Computed values

The reaction Ta-O + HF → Ta-F + H-O of one molecule with one Ta-O bond in amorphous Ta2O5 (at one 1.84 Å bond picked as typical, with the attacked Ta bonded to 6 O, and the leaving O to 2 Ta at an angle of 145° to the bond, in the product) was studied in r²SCAN+rVV10 (remark: a learned potential made the glass; other bonds change too; the attacked bond doesn't fully break), where its Bader charge on Ta at the site of attack equals 3.01 e, its q_Bader(leaving O) equals -1.27 e, its Bader charge q of the F from the incoming molecule equals -0.70 e and its net atomic charge of the transferred H from Bader analysis equals 0.66 e. the gas-phase ion-pair formation e⁻ + GeMe3(NSi2H6) → GeMe2(NSi2H6)⁺ + CH3⁻ + e⁻ was studied in B2GP-PLYP-D3(BJ)//ωB97X-D3(BJ) (remark: not checked against measurements), where its 0 K thermochemical threshold energy equals 9.46 eV. Within LAK on r²SCAN geometries, an In atom (bonded to 5 O; 3.74 Å from the defect) at an O vacancy (charge 0; the missing O was bonded to 1 In, 1 Ga and 2 Zn; nearest metals Ga at 1.5 Å, Zn at 1.5 Å, In at 2.2 Å, Zn at 2.5 Å and Zn at 3.6 Å) in non-crystalline InGaZnO₄ formed by cooling at 3 kelvin per picosecond (remark: such values missed their lab check, which had only other elements; a learned potential made the glass) is found to have a quadrupole coupling constant C_Q of ¹¹⁵In of 339 MHz. Within DD-r²SCAN, strontium on the hafnium site in monoclinic hafnium oxide (net spin 1 μB at charge -1 and 0 μB at charge -2) (remark: one charge is never the lowest (negative U); the host also self-traps holes; such values missed their lab check) is found to have a vertical photoionisation energy for hole release from charge state -1 of 3.25 eV. Within r²SCAN-D4//ωB97X-D3(BJ), gaseous Ti(OEt) (name: ethoxotitanium) (remark: the doublet is spin-contaminated, so the true gap may differ much; a ground state's spin is unsure) is found to have a relative electronic energy of the doublet state (quartet = 0) of 0.19 eV. the breakup of surface-bound SiH₃N(CH₃)₂ into surface-bound SiH₂N(CH₃)₂ and H fragments on (021)-oriented, Si-terminated C49 TiSi₂ (crystal axes chosen so that a < c < b) was studied in rev-vdW-DF2 (remark: this method missed its lab check; the surface itself rearranges), where its transition-state energy relative to the adsorbed reactant equals 0.08 eV and its apparent activation barrier, referenced to the gas-phase reactant equals -1.21 eV. Within r²SCAN+rVV10, germanium-doped zinc blende Al₀.₇₅Sc₀.₂₅N, 6.25% of cation sites, with vacancy compensation on 2.08% of cation sites (stress-free, one quasi-random Al32Sc12Ge3N48 cell) is found to have a cell volume normalized per cation site of 22.78 Å3. Within r²SCAN+rVV10, the reaction Si-O + HCl → Si-Cl + H-O of one molecule with one Si-O bond in Si₂₂C₂₂O₃₃H₆₆ model of organosilicate glass (SiCOH) with a methyl-to-silicon ratio of 1 (mean over 3 typical bonds) (remark: this method missed its lab check on reaction energies; the glass is a bond-switching model) is found to have an E(product) − E(empty glass) − E(free molecule) of 0.27 eV. Within r²SCAN+rVV10, polar orthorhombic (Pca21) ZrO₂ with Y on 3.12% of the cation sites and Ta on 3.12% of the cation sites (stress-free, one quasi-random Zr30YTaO64 cell, uniform polarization reversal with oxygen crossing the cation planes, through Pbcm) is found to have a volume per cation at the transition state of 33.11 Å3 and a calculated VBM–CBM gap (at the transition state) of 4.2 eV. Within transition-state theory with Eckart tunneling on ωB97M-V//ωB97X-D3(BJ), the gas-phase ligand exchange MoOF4 + SiH2Cl2 → MoH(O)F3 + SiHCl2F (remark: not checked against measurements) is found to have a log10 per-collision reaction probability (HPL, 100 °C) of -15.8, a log10 per-collision reaction probability (HPL, 200 °C) of -13.6, a log10 per-collision reaction probability (HPL, 300 °C) of -12.2 and a log10 per-collision reaction probability (HPL, 400 °C) of -11.2. Within ωB97M-V//ωB97X-D3(BJ), gaseous HfF(OH)2 (name: fluorodihydroxohafnium) is found to have a proportion of Hf 5d character in the vertically ionised molecular orbital of 51 %, a proportion of Hf 6s character in the vertically ionised molecular orbital of 43 %, a share of the vertical-ionization hole orbital not accounted for by the isolated atoms' occupied shells of 5 % and a root-mean-square radius of the orbital emptied on vertical ionisation of 1.7 Å. Within DFT (r2SCAN), an O atom (bonded to 1 Ga and 3 Zn; 3.41 Å from the defect) at interstitial H (charge +1; as a hydroxyl; nearest metals Zn at 2.3 Å, Ga at 2.4 Å, Ga at 2.7 Å, Zn at 2.8 Å and Zn at 3.2 Å) in amorphous 1:1:4 indium-gallium-zinc oxide (remark: such values missed their lab check; a learned potential made the glass; includes a lasting rearrangement of the glass) is found to have an electric quadrupole coupling constant C_Q of the O-17 nucleus of -2.75 MHz and a quadrupolar asymmetry parameter ηQ of 0.15. Within r²SCAN on HSE06 geometries, a phosphorus–oxygen defect pair (P_Si–O_N) in β-silicon nitride (space group P6₃/m) (charge -1, spin 1/2, on the N site with 3 Si at a mean 1.73 Å, about C1 symmetry, nucleus: N with 2 Si at 1.64 to 1.65 Å, 2.45 Å from the atom with the most spin) (remark: this charge is never the stable one) is found to have a ¹⁴N nuclear quadrupole coupling constant of -1.32 MHz and a spin-up minus spin-down electron count in the atom's Voronoi cell of 0.105 electrons. Within ωB97M-V//ωB97X-D3(BJ), the reactant complex of the gas-phase abstraction Pt(CH3)3Cp + H → Pt(CH2)(CH3)2Cp + H2 (doublet) (remark: not checked against measurements) is found to have a ΔH(298 K) relative to separated reactants of 0.5 kJ/mol. the reaction Al(CH3)3* → Al(CH3)2* + CH3* on Mo(110) precovered with 7.1 CH3 per nm² (1.12 nm² cell) was studied in rev-vdW-DF2 (remark: this method missed its lab check on clean surfaces' barriers; the layer rearranges into a higher form than its reference, and a lower one may exist; getting through the layer probably has a higher barrier), where its transition-state energy relative to the adsorbed reactant equals 0.71 eV and its apparent activation barrier, referenced to the gas-phase reactant equals 0.15 eV. Within PBE0-D3(BJ)/SMD//B3LYP-D4, HF₂⁻-mediated Si–N bond scission in aqueous solution at a SiH-NH vertex of the Si₄(NH)₆ cage (silicon nitride cluster model, H on the other vertices) (3 further explicit waters, etchant at 1 mol/L, associative path) (remark: this method missed its lab check; in ωB97M-V/SMD it lies below a neighboring minimum, so is no barrier from that side) is found to have a Gibbs free energy of TS2 (Si–N bond cleavage) relative to the separated reactants at 25 °C of -30.8 kJ/mol.